r2SCAN meta-GGA gives Cu3Ho2RbS5 (Cmcm) a 1D u_rms(Rb) at 0 K of 0.050 angstrom, a 1D u_rms(Ho) at 0 K of 0.034 angstrom, a 1D u_rms(Cu) at 0 K of 0.057 angstrom and a 1D u_rms(S) at 0 K of 0.050 angstrom.
r²SCAN+U predicts that WCrGaO6 (P42nm) has a 1D u_rms(Ga) at 0 K of 0.036 angstrom, a 1D u_rms(Cr) at 0 K of 0.035 angstrom, a 1D u_rms(W) at 0 K of 0.026 angstrom and a 1D u_rms(O) at 0 K of 0.051 angstrom.
r2SCAN meta-GGA gives Ba2CdB6O12 (R-3) a 1D u_rms(Ba) at 0 K of 0.038 angstrom, a 1D u_rms(Cd) at 0 K of 0.038 angstrom, a 1D u_rms(B) at 0 K of 0.056 angstrom and a 1D u_rms(O) at 0 K of 0.063 angstrom.
r2SCAN meta-GGA gives CaAl2Se2S2 (Cccm) a 1D u_rms(Ca) at 0 K of 0.061 angstrom, a 1D u_rms(Al) at 0 K of 0.053 angstrom, a 1D u_rms(Se) at 0 K of 0.045 angstrom and a 1D u_rms(S) at 0 K of 0.054 angstrom.
r²SCAN+U gives Sr6Co5O15 (C2) a 1D u_rms(Sr) at 0 K of 0.040 angstrom, a 1D u_rms(Co) at 0 K of 0.035 angstrom and a 1D u_rms(O) at 0 K of 0.056 angstrom.
r²SCAN+U gives FeNiTeO6 (P42nm) a 1D u_rms(Ni) at 0 K of 0.035 angstrom, a 1D u_rms(Fe) at 0 K of 0.038 angstrom, a 1D u_rms(Te) at 0 K of 0.028 angstrom and a 1D u_rms(O) at 0 K of 0.054 angstrom.
r2SCAN meta-GGA predicts that ScZnAgF6 (P-31c) has a 1D u_rms(Ag) at 0 K of 0.049 angstrom, a 1D u_rms(Zn) at 0 K of 0.048 angstrom, a 1D u_rms(Sc) at 0 K of 0.049 angstrom and a 1D u_rms(F) at 0 K of 0.070 angstrom.
r²SCAN+rVV10 gives AgTlI2 (I4/mcm) a 1D u_rms(Tl) at 0 K of 0.051 angstrom, a 1D u_rms(Ag) at 0 K of 0.059 angstrom and a 1D u_rms(I) at 0 K of 0.048 angstrom.
r2SCAN meta-GGA gives InNiNb (F-43m) a 1D u_rms(Nb) at 0 K of 0.034 angstrom, a 1D u_rms(Ni) at 0 K of 0.039 angstrom and a 1D u_rms(In) at 0 K of 0.034 angstrom.
r2SCAN meta-GGA predicts that SrK2P2O6 (C2/m) has a 1D u_rms(K) at 0 K of 0.063 angstrom, a 1D u_rms(Sr) at 0 K of 0.040 angstrom, a 1D u_rms(P) at 0 K of 0.043 angstrom and a 1D u_rms(O) at 0 K of 0.068 angstrom.
r²SCAN+rVV10 predicts that V2CoS6 (C2/m) has a 1D u_rms(Co) at 0 K of 0.046 angstrom, a 1D u_rms(V) at 0 K of 0.040 angstrom and a 1D u_rms(S) at 0 K of 0.049 angstrom.
r2SCAN meta-GGA predicts that Au2KO4 (I41/a) has a 1D u_rms(K) at 0 K of 0.060 angstrom, a 1D u_rms(Au) at 0 K of 0.030 angstrom and a 1D u_rms(O) at 0 K of 0.058 angstrom.
r²SCAN+rVV10 predicts that KGe3As3 (Pnma) has a 1D u_rms(K) at 0 K of 0.070 angstrom, a 1D u_rms(Ge) at 0 K of 0.044 angstrom and a 1D u_rms(As) at 0 K of 0.044 angstrom.
r2SCAN meta-GGA gives SnCuF6 (P-1) a 1D u_rms(Cu) at 0 K of 0.043 angstrom, a 1D u_rms(Sn) at 0 K of 0.035 angstrom and a 1D u_rms(F) at 0 K of 0.066 angstrom.
r2SCAN meta-GGA gives In2SrBa2O6 (I4/mmm) a 1D u_rms(Ba) at 0 K of 0.038 angstrom, a 1D u_rms(Sr) at 0 K of 0.039 angstrom, a 1D u_rms(In) at 0 K of 0.033 angstrom and a 1D u_rms(O) at 0 K of 0.067 angstrom.
r2SCAN meta-GGA predicts that GaSrPO (P63mc) has a 1D u_rms(Sr) at 0 K of 0.042 angstrom, a 1D u_rms(Ga) at 0 K of 0.041 angstrom, a 1D u_rms(P) at 0 K of 0.049 angstrom and a 1D u_rms(O) at 0 K of 0.058 angstrom.